Computed values

At the DFT (PBEsol) level, ScNiAl2 (001) (Cmcm) (16.6 Å thick) shows a DOS near EF (about ±0.2 eV) of 0.559 states/eV per atom. According to r²SCAN+rVV10, a sheet of Ag2TcBr6 (R-3) (1 layer) has a DOS near EF (about ±0.2 eV) of 1.255 states/eV per atom. According to HSE12s, Co4CuAl5 (110) (P4/mmm) (8.0 Å thick) has a DOS near EF (about ±0.2 eV) of 0.248 states/eV per atom. At the hybrid DFT (HSE06) level, LaIrRhAs2 (100) (P4/nmm) (4.3 Å thick) shows a DOS near EF (about ±0.2 eV) of 0.287 states/eV per atom. According to r²SCAN+rVV10, Ti2Co (100) (I4/mcm) (5.8 Å thick) has a DOS near EF (about ±0.2 eV) of 1.516 states/eV per atom. At the HISS level, Zr5Rh4Cu (110) (P4/mmm) (4.6 Å thick) shows a DOS near EF (about ±0.2 eV) of 0.621 states/eV per atom. At the DFT (PBEsol) level, MoCoP (100) (Pnma) (11.5 Å thick) shows a DOS near EF (about ±0.2 eV) of 0.901 states/eV per atom. According to hybrid DFT (HSE06), ScZr2Rh4Zn (11-20) (R-3m) (9.0 Å thick) has a DOS near EF (about ±0.2 eV) of 0.412 states/eV per atom. According to DFT (r2SCAN), SrAgIn2 (R-3m) has a DOS near EF (about ±0.2 eV) of 0.425 states/eV per atom and an avg. Fermi velocity vF of 6.413 10⁵ m/s. At the r²SCAN+D3(BJ) level, Ti3TaW4 (010) (Cmm2) (9.0 Å thick) shows a DOS near EF (about ±0.2 eV) of 1.268 states/eV per atom. According to DFT-LDA, WAs2 (010) (Cmc21) (11.7 Å thick) has a DOS near EF (about ±0.2 eV) of 0.453 states/eV per atom. According to DFT (PBEsol), TiPt3Si6 (11-20) (P3m1) (5.7 Å thick) has a DOS near EF (about ±0.2 eV) of 0.443 states/eV per atom. According to DFT (r2SCAN), Ag3Sn (10-10) (P63/mmc) (10.3 Å thick) (remark: doubtful) has a DOS near EF (about ±0.2 eV) of 0.393 states/eV per atom. According to DFT (PBEsol), the (110) surface of ZrCo2Al (Fm-3m) (10.6 Å film) (remark: doubtful) has a DOS near EF (about ±0.2 eV) of 0.668 states/eV per atom. At the DFT (r2SCAN) level, a (110)-cut slab of Mn2CoZn (around 8 angstroms thick, outermost zinc swapped out for magnesium) shows a DOS near EF (about ±0.2 eV) of 0.557 states/eV per atom, a spin polarization ratio near the Fermi energy of -34.12 % and a largest local spin magnetic moment μ_spin of 3.847 Bohr magnetons. According to DFT (r2SCAN), a (010)-cut slab of Hf5TaC6 (~15 Å thick ({110} of the parent cubic lattice), outermost C replaced by B) has a DOS near EF (about ±0.2 eV) of 0.308 states/eV per atom. At the MS-PBEl level, the (110) surface of Ti4Fe (I4/m) (15.0 Å film) shows a DOS near EF (about ±0.2 eV) of 1.092 states/eV per atom. According to WC, ordered ScAs0.5Sb0.5 (110) (P4/mmm) (11.2 Å thick) has a DOS near EF (about ±0.2 eV) of 0.101 states/eV per atom. At the WC level, SnSeTe (010) (Pnma) (4.0 Å thick) (remark: doubtful) shows a DOS near EF (about ±0.2 eV) of 0.846 states/eV per atom. According to DFT (PBEsol), ordered SrMg0.5Zn0.5 (Fm-3m) has a DOS near EF (about ±0.2 eV) of 0.737 states/eV per atom, an avg. Fermi velocity vF of 4.525 10⁵ m/s, a G_VRH of 14.47 GPa, a modulus of elasticity (Hill average) of 35.96 GPa, an elastic constant C11 of 35.42 GPa and an elastic constant C12 of 17.16 GPa. According to HSE12, the (110) surface of Zr2Ti2N3 (C2/m) (9.0 Å film) has a DOS near EF (about ±0.2 eV) of 0.293 states/eV per atom. According to HSE12, RhCu (001) (I41/amd) (11.1 Å thick) has a DOS near EF (about ±0.2 eV) of 0.406 states/eV per atom. According to DFT (r2SCAN), MgY3Ir2 (101) (P4/mmm) (9.9 Å thick) has a DOS near EF (about ±0.2 eV) of 0.727 states/eV per atom. According to DFT (PBEsol), a (10-10)-cut slab of SrMgGa4 (thickness t ≈ 12 Å (ordered-cell indices), Pb substitution at the outermost Ga sites) (remark: doubtful) has a DOS near EF (about ±0.2 eV) of 0.422 states/eV per atom.